First-principles data

formula & symmetry & system & theory & remark & result & measured \\
\hline
ZrNbTi$_{2}$N$_{4}$ & Pmm2, orthorhombic & - & SCAN & - & D(E) averaged from about 0.2 eV below to about 0.2 eV above E$_{F}$ 0.441 states/eV per atom & - \\
IrRhZnAl & F$\bar{4}$3m, cubic & -1.6% isotropic strain within the (110) plane & OFR2 & - & D(E) averaged from about 0.2 eV below to about 0.2 eV above E$_{F}$ 0.245 states/eV per atom; average Fermi velocity 9.203 10⁵ m/s; E$_{strain}$ 10.08 meV per atom; mean in-plane stress σ$_{∥}$ (positive = tensile) -7.531 GPa & - \\
ScTa$_{3}$Zr$_{2}$ & P$\bar{6}$2m, hexagonal & at the lattice parameters of ScHf$_{3}$Zr$_{2}$ & r2SCAN+SOC & - & D(E) averaged from about 0.2 eV below to about 0.2 eV above E$_{F}$ 1.248 states/eV per atom & - \\
LaPtBi$_{2}$ & P4/nmm, tetragonal & - & hybrid DFT (HSE06) & - & D(E) averaged from about 0.2 eV below to about 0.2 eV above E$_{F}$ 0.500 states/eV per atom & - \\
Ti$_{2}$Mo & I4/mmm, tetragonal & - & vdW-DF-cx & - & D(E) averaged from about 0.2 eV below to about 0.2 eV above E$_{F}$ 1.637 states/eV per atom; average Fermi velocity 2.585 10⁵ m/s & - \\
Ti$_{2}$HfCN$_{2}$ & Imm2, orthorhombic & at the lattice parameters of Ti$_{2}$NbCN$_{2}$ & DFT-PBEsol & - & D(E) averaged from about 0.2 eV below to about 0.2 eV above E$_{F}$ 0.341 states/eV per atom; intraband plasma frequency ω$_{p}$ (isotropic average) 6.456 eV; ρ × λ (directional average) 8.182 10⁻¹⁶ Ω m² & - \\
rock-salt titanium(IV) carbide & - & - & DFT (r2SCAN) & - & D(E) averaged from about 0.2 eV below to about 0.2 eV above E$_{F}$ 0.127 states/eV per atom; intraband plasma frequency ω$_{p}$ (isotropic average) 3.800 eV; ρ × λ (directional average) 23.54 10⁻¹⁶ Ω m² & - \\
RhCu$_{5}$ & R32, rhombohedral & - & DFT-PBEsol & - & D(E) averaged from about 0.2 eV below to about 0.2 eV above E$_{F}$ 0.467 states/eV per atom; VRH shear modulus G 59.23 GPa; Young's modulus E in the Hill approximation 160.5 GPa; C$_{11}$ 277.7 GPa; C$_{12}$ 163.0 GPa; C$_{13}$ 117.0 GPa & - \\
ordered ZrIn$_{0.5}$Al$_{0.5}$ & I$\bar{4}$m2, tetragonal & - & WC & - & D(E) averaged from about 0.2 eV below to about 0.2 eV above E$_{F}$ 0.597 states/eV per atom; average Fermi velocity 3.193 10⁵ m/s & - \\
FeMn & Pm$\bar{3}$m, cubic & - & DFT-PBEsol & - & D(E) averaged from about 0.2 eV below to about 0.2 eV above E$_{F}$ 1.145 states/eV per atom; average Fermi velocity 3.070 10⁵ m/s; spin polarization near the Fermi level 50.21 %; maximum local spin moment 1.616 μB & - \\
SrNiCuAl & R3m, rhombohedral & - & rVV10 & - & D(E) averaged from about 0.2 eV below to about 0.2 eV above E$_{F}$ 0.556 states/eV per atom; average Fermi velocity 5.565 10⁵ m/s & - \\
ScPt$_{2}$Zn & I4/mmm, tetragonal & - & hybrid DFT (HSE06) & - & D(E) averaged from about 0.2 eV below to about 0.2 eV above E$_{F}$ 0.237 states/eV per atom; average Fermi velocity 9.089 10⁵ m/s & - \\
Ba$_{2}$MgAl$_{7}$ & P$\bar{4}$m2, tetragonal & at the lattice parameters of Ba$_{2}$ZnAl$_{7}$ & HSE03 & doubtful & D(E) averaged from about 0.2 eV below to about 0.2 eV above E$_{F}$ 0.239 states/eV per atom & - \\
PtCu4 & I4/m & - & DFT-PBEsol & - & D(E) averaged from about 0.2 eV below to about 0.2 eV above E$_{F}$ 0.336 states/eV per atom; VRH shear modulus G 57.33 GPa; Young's modulus E in the Hill approximation 156.3 GPa; C$_{11}$ 252.8 GPa; C$_{12}$ 149.2 GPa; C$_{13}$ 169.7 GPa & - \\
Ba2Ni2SnSbGe4 & Amm2 & on the lattice of Ba2Pt2SnSbGe4 & r2SCAN+rVV10 & - & D(E) averaged from about 0.2 eV below to about 0.2 eV above E$_{F}$ 0.379 states/eV per atom & - \\
AgSn2Te3 & Immm & +3% uniaxial strain along [010], other dimensions held & r2SCAN+rVV10 & - & D(E) averaged from about 0.2 eV below to about 0.2 eV above E$_{F}$ 0.387 states/eV per atom & - \\
Ti2W3C5 & Amm2 & - & DFT (r2SCAN) & - & D(E) averaged from about 0.2 eV below to about 0.2 eV above E$_{F}$ 0.646 states/eV per atom & - \\
Hf$_{2}$MoPd & P4/mmm, tetragonal & - & DFT (LDA) & - & D(E) averaged from about 0.2 eV below to about 0.2 eV above E$_{F}$ 0.623 states/eV per atom; average Fermi velocity 4.053 10⁵ m/s & - \\
VTiSiC3 & P3m1 & - & WC & - & D(E) averaged from about 0.2 eV below to about 0.2 eV above E$_{F}$ 0.433 states/eV per atom & - \\
SrCaPdGa & Amm2, orthorhombic & - & hybrid DFT (HSE06) & - & D(E) averaged from about 0.2 eV below to about 0.2 eV above E$_{F}$ 0.500 states/eV per atom; average Fermi velocity 5.527 10⁵ m/s & - \\
TaRu$_{3}$Ga$_{2}$ & P4/mmm, tetragonal & - & DFT (LDA) & doubtful & D(E) averaged from about 0.2 eV below to about 0.2 eV above E$_{F}$ 0.347 states/eV per atom & - \\
ZnRu2B2 & P4/mbm & - & DFT (LDA) & - & D(E) averaged from about 0.2 eV below to about 0.2 eV above E$_{F}$ 0.392 states/eV per atom & - \\
Ga2Sb & P63/mmc & - & SCAN & doubtful & D(E) averaged from about 0.2 eV below to about 0.2 eV above E$_{F}$ 0.413 states/eV per atom & - \\
B19 VPt & - & - & DFT (LDA) & - & D(E) averaged from about 0.2 eV below to about 0.2 eV above E$_{F}$ 0.924 states/eV per atom; average Fermi velocity 3.404 10⁵ m/s & - \\
HfWGeSi3 & P4mm & - & DFT (r2SCAN) & - & D(E) averaged from about 0.2 eV below to about 0.2 eV above E$_{F}$ 0.247 states/eV per atom; intraband plasma frequency ω$_{p}$ (isotropic average) 4.921 eV; free-carrier plasma energy in the ab plane 5.514 eV; c-axis Drude plasma frequency 3.441 eV; ρ × λ (directional average) 16.15 10⁻¹⁶ Ω m²; basal-plane ρλ 12.96 10⁻¹⁶ Ω m² & - \\
platinum monoboride (PtB) & I4/mmm, tetragonal & - & rev-vdW-DF2 & - & D(E) averaged from about 0.2 eV below to about 0.2 eV above E$_{F}$ 0.096 states/eV per atom & - \\
Hf2Co & I4/mcm & - & SCAN+rVV10 & - & D(E) averaged from about 0.2 eV below to about 0.2 eV above E$_{F}$ 0.922 states/eV per atom & - \\
RuIrNiAl$_{3}$ & P3m1, trigonal & at the lattice parameters of RuCoNiAl$_{3}$ & DFT-PBEsol & - & D(E) averaged from about 0.2 eV below to about 0.2 eV above E$_{F}$ 0.411 states/eV per atom; intraband plasma frequency ω$_{p}$ (isotropic average) 4.702 eV; free-carrier plasma energy in the ab plane 4.695 eV; c-axis Drude plasma frequency 4.715 eV; ρ × λ (directional average) 13.62 10⁻¹⁶ Ω m²; basal-plane ρλ 13.26 10⁻¹⁶ Ω m² & - \\
CsCl-type ZnMn & - & at the lattice parameters of TaMn & AM05 & - & D(E) averaged from about 0.2 eV below to about 0.2 eV above E$_{F}$ 0.716 states/eV per atom; average Fermi velocity 3.145 10⁵ m/s; spin polarization near the Fermi level -16.41 %; maximum local spin moment 3.067 μB & unstrained Mn0.50Zn0.50 (alloy, β1, CsCl type, Pm-3m): ordered moment 3.4 μB (for Mn, canted, total Mn moment, neutron diffraction) \\
B33 HfPt & Cmcm, orthorhombic & - & DFT-PBEsol & - & D(E) averaged from about 0.2 eV below to about 0.2 eV above E$_{F}$ 0.471 states/eV per atom; average Fermi velocity 4.274 10⁵ m/s; intraband plasma frequency ω$_{p}$ (isotropic average) 4.022 eV; ρ × λ (directional average) 16.68 10⁻¹⁶ Ω m² & - \\
Ti$_{2}$CrFe & Fm$\bar{3}$m, cubic & - & DFT-PBEsol & - & D(E) averaged from about 0.2 eV below to about 0.2 eV above E$_{F}$ 1.120 states/eV per atom; average Fermi velocity 3.186 10⁵ m/s; spin polarization near the Fermi level -54.07 %; VRH shear modulus G 70.58 GPa; Young's modulus E in the Hill approximation 186.9 GPa; C$_{11}$ 309.8 GPa & - \\
zirconium(IV) telluride (ZrTe$_{2}$) & R$\bar{3}$m, rhombohedral & +1% isotropic strain within the (0001) plane & r2SCAN+rVV10 & - & D(E) averaged from about 0.2 eV below to about 0.2 eV above E$_{F}$ 0.185 states/eV per atom; average Fermi velocity 3.912 10⁵ m/s; E$_{strain}$ 1.727 meV per atom; mean in-plane stress σ$_{∥}$ (positive = tensile) 0.863 GPa & - \\